First-principles data

an isolated pair of neutral Kr and Sn atoms, lowest electronic state found, classical scattering by the repulsive part of the potential, by centre-of-mass energy by scalar-relativistic LDA (remark: not checked against measurements) => elastic momentum-transfer cross section Q_m at 100 eV 5.17 Å², elastic momentum-transfer cross section Q_m at 300 eV 3.19 Å², elastic momentum-transfer cross section Q_m at 1000 eV 1.78 Å², elastic momentum-transfer cross section Q_m at 3000 eV 0.928 Å²